At the HSE06 level, a Fe substitutional on Ga neighboring a Si substitutional on Ga in wurtzite gallium nitride shows a pair binding energy for Fermi level at the valence band maximum (energy released on pairing) of 0.03 eV, a pair binding energy for Fermi level in the middle of the gap (energy released on pairing) of 0.03 eV, a pair binding energy for Fermi level at the conduction band minimum (energy released on pairing) of 0.60 eV and a pair binding energy for neutral defects (energy released on pairing) of 1.05 eV.